{"compound": "Ti2VSi2Ge", "space_group": "Cmmm", "method": "PBEsol", "remark": "without LO-TO splitting", "highest phonon wavenumber at q = 0 (without LO–TO splitting) [cm-1]": 391}
{"compound": "MgPd2Zn", "space_group": "P4/mmm", "method": "PBEsol", "remark": "without LO-TO splitting", "highest phonon wavenumber at q = 0 (without LO–TO splitting) [cm-1]": 281}